DFT results

According to PET-OMAD-S (machine-learned potential), AuSbTe (C2/c, #15) (remark: doubtful: it relaxed to a cell whose proportions differ from the given one's by over 8%) has a shear modulus (Hill average) of 22.16 GPa, a Young's modulus (Hill average) of 55.61 GPa, a Poisson's ratio (Hill average) of 0.255, a longitudinal speed of sound in a polycrystal of 2.649 km/s, a transverse speed of sound in a polycrystal of 1.519 km/s and an elastic Debye temperature of 170.2 K.